According to DFT (r2SCAN), the recoil ejection of H from the surface of initially bare W(110), then modified (added H: 10.6 per nm²) (kick along the outward normal to the H atom, which has 3 H-W bonds to the surface and is outermost, 0.85 nm² cell at 0 K) (remark: this method missed its lab check on differences between elements' cohesive energies) has an energy to remove a neutral H atom to infinity without relaxation of 3.24 eV.